DFT results

When the CH3CO* → CH3* + CO* step on the Ni-terminated (100) facet of δ-Ni2Si, indexed with b < a < c is calculated with r²SCAN+rVV10//rev-vdW-DF2 (remark: not checked against measurements), the reaction energy relative to isolated adsorbed species, without coadsorbate interactions is -0.52 eV.

When the reaction CH3CH* → CH2CH* + H* on Pt(111) is calculated with RPBE//rev-vdW-DF2 (remark: not checked against measurements), the reaction energy relative to isolated adsorbed species, without coadsorbate interactions is -0.04 eV.

We ran optB88-vdW//r²SCAN+rVV10 on the reaction RuO4 → RuO3* + O* at a full inhibitor layer of iodoethane (bound by EtI → C2H4* + I* + ½ H2; 2.5 per nm²), less one molecule per cell, on bare Ru(0001) (1.57 nm² cell) (remark: not checked against measurements; its electronic state is in doubt) and found that its ΔEr for forming the adsorbed products from the non-interacting reactants is -4.89 eV.

We ran optB88-vdW//rev-vdW-DF2 on the reaction SiH* → H* + Si* on Si-terminated Mo5Si3(110) (remark: not checked against measurements) and found that its reaction energy relative to isolated adsorbed species, without coadsorbate interactions is 0.08 eV.

We ran r²SCAN+rVV10 on the reaction Si-N + H2S → Si-SH + H-N of one molecule with one Si-N bond in hydrogenated amorphous silicon nitride (SiN:H) with 20% H (modelled as Si44N62H26) (at one 1.77 Å bond picked as typical, with the attacked Si bonded to 1 H and 3 N, and the leaving N to 3 Si at angles of 106° and 126° to the bond) (remark: this method missed its lab check on reaction energies; the glass is a bond-switching model; other bonds change too) and found that its product-state energy with the free molecule plus empty glass as the zero of energy (negative = more stable) is 2.00 eV.

When CH3OH* dissociation to CH2OH* + H* on the NiSi(111) surface exposing both Ni and Si is calculated with RPBE//rev-vdW-DF2 (remark: not checked against measurements), the reaction energy relative to isolated adsorbed species, without coadsorbate interactions is -0.34 eV.

When the surface step H2* + Br* → HBr* + H* over Si-terminated WSi2(112) (tetragonal phase) is calculated with optB88-vdW//rev-vdW-DF2 (remark: not checked against measurements), the reaction energy relative to isolated adsorbed species, without coadsorbate interactions is 0.82 eV.

We ran RPBE//rev-vdW-DF2 on CH3C(CH2)CH3* → CH3C(CH2)CH2* + H* on the N-terminated ε-TaN(10-11) surface (remark: not checked against measurements) and found that its reaction energy relative to isolated adsorbed species, without coadsorbate interactions is -0.52 eV.

When breakdown of CH2OH already adsorbed on molybdenum (321) into CH2* and OH* is calculated with RPBE//rev-vdW-DF2 (remark: not checked against measurements), the reaction energy relative to isolated adsorbed species, without coadsorbate interactions is -1.67 eV.

We ran HSE06-D3(BJ)//r²SCAN+rVV10 with a CCSD(T) cluster correction on the reaction H* + H* → H2(g) (recombinative desorption) at two bonded surface atoms (Si-H and Si-H) on hydrogen-terminated Si(110) surface (surface supercell of 1.25 nm²) (remark: not checked against measurements) and found that its net reaction energy to the desorbed, separated products is 2.27 eV, its pre-desorption reaction energy (to adsorbed products) is 2.21 eV and its desorption energy of the gaseous product is 0.06 eV.

We ran optB88-vdW//rev-vdW-DF2 on Al(CH3)Cl* dissociation to Al(CH3)* + Cl* at the (111) surface of copper (remark: this method puts whole depositions too far uphill) and found that its reaction energy relative to isolated adsorbed species, without coadsorbate interactions is 0.27 eV.

When SiFI* dissociation to SiF* + I* on the CoSi(100) surface exposing both Co and Si is calculated with RPBE//rev-vdW-DF2 (remark: not checked against measurements), the reaction energy relative to isolated adsorbed species, without coadsorbate interactions is 0.19 eV.

When N2H4* dissociation to 2 NH2* on Ir(111) is calculated with rev-vdW-DF2 (remark: not checked against measurements), the reaction energy relative to isolated adsorbed species, without coadsorbate interactions is -1.17 eV.

We ran r²SCAN+rVV10 on the reaction TiCl4 → TiCl2* + Cl* + Cl* (in which further bonds part too) on bare W(110) (1.13 nm² cell) (remark: not checked against measurements; other bonds change too) and found that its reaction energy to the adsorbed products relative to the separated reactants (annealed surface) is -4.19 eV.

When the reaction Al-N + HCl → Al-Cl + H-N of one molecule with one Al-N bond in amorphous AlN (mean over 3 typical bonds) is calculated with r²SCAN on r²SCAN+rVV10 geometries (remark: the same calculation in r2SCAN+rVV10 missed its lab check on reaction energies; a learned potential made the glass; the search is unsure in glasses with a metal; at some sites the attacked bond doesn't fully break), the product-state energy with the free molecule plus empty glass as the zero of energy (negative = more stable) is 2.75 eV.

When the conversion of adsorbed Al(CH3)2Cl2 and adsorbed NiCl into adsorbed Al(CH3)Cl2 and adsorbed Ni(CH3)Cl on Al/Ni-terminated NiAl(110) is calculated with optB88-vdW//rev-vdW-DF2 (remark: this method puts whole depositions too far uphill), the reaction energy relative to isolated adsorbed species, without coadsorbate interactions is -0.52 eV.

We ran optB88-vdW//r²SCAN+rVV10 on the reaction O-H* + HfCl4 → O-HfCl3* + HCl on amorphous Ta2O5 with 4.7 OH per nm² (1.27 nm² cell) (remark: not checked against measurements; one patch of a glass that a learned potential made; other bonds change too; the slab has a lower form) and found that its reaction energy to the fully separated products, referenced to the separated reactants is -1.43 eV and its desorption energy of the gaseous by-product is 0.33 eV.

When the reaction O-H* + HfI4 → O-HfI3* + HI at a full inhibitor layer of butylphosphonic acid (bound by BuPO3H2 + OH* → PC4H10O3* + H2O; 3.4 per nm²) on amorphous SiO2 surface bearing 4.1 OH groups per nm² (supercell area of 1.45 nm²) is calculated with optB88-vdW//r²SCAN+rVV10 (remark: not checked against measurements; one patch of a glass that a learned potential made; the separated products may be too high; the slab has a lower form), the reaction energy to the fully separated products, referenced to the separated reactants is 0.25 eV.

When the reaction AlFI3* → AlI3* + F* on Al/Rh-terminated RhAl(110) is calculated with optB88-vdW//rev-vdW-DF2 (remark: this method puts whole depositions too far uphill; an adsorbate has partly split), the reaction energy relative to isolated adsorbed species, without coadsorbate interactions is 1.05 eV.

We ran r²SCAN+rVV10 on the reaction [C5H7O2]* + MoCl5 → Cl* + [C5H7O2]MoCl4* at a full inhibitor layer of acetylacetone (enol) (bound by Hacac + OH* → C5H7O2* + H2O; 2.8 per nm²), less one molecule per cell, on wurtzite-structure (B4) CoO(0001) with 5.7 bridging OH per nm², standing in for the native oxide of cobalt (supercell area of 1.40 nm²) (remark: not checked against measurements; in the adsorbed product the ligand only bridges to the surface; its electronic state is in doubt; other bonds change too) and found that its ΔEr for forming the adsorbed products from the non-interacting reactants is -3.54 eV.

We ran RPBE//rev-vdW-DF2 on the reaction Ru(chd)(CO)2* → Ru(chd)(CO)* + CO* on Al-terminated RuAl(100) (chd: 1,3-cyclohexadiene) (remark: this method puts whole depositions too far uphill) and found that its reaction energy relative to isolated adsorbed species, without coadsorbate interactions is 0.36 eV.

We ran optB88-vdW//rev-vdW-DF2 on Cl* + H2* → H* + HCl* on Ni(111) (remark: not checked against measurements) and found that its reaction energy relative to isolated adsorbed species, without coadsorbate interactions is 0.84 eV.

We ran r²SCAN+rVV10 on the reaction [CHO2]* + Mo(CO)6 → [CHO2]Mo(CO)5* + CO at a full inhibitor layer of HCOOH (bound by HCOOH + OH* → CHO2* + H2O; 4.5 per nm²), less one molecule per cell, on amorphous Al2O3 surface bearing 7.2 OH groups per nm² (supercell area of 1.11 nm²) (remark: not checked against measurements; one patch of a glass that a learned potential made; the slab has a lower form) and found that its ΔEr for forming the adsorbed products from the non-interacting reactants is 0.12 eV and its reaction energy to the fully separated products, referenced to the separated reactants is 0.14 eV.

We ran optB88-vdW//r²SCAN+rVV10 on the reaction H2 → H* + H* on pristine TiC(100) (supercell area of 1.21 nm²) (remark: not checked against measurements) and found that its reaction energy to the adsorbed products relative to the separated reactants (annealed surface) is -0.74 eV.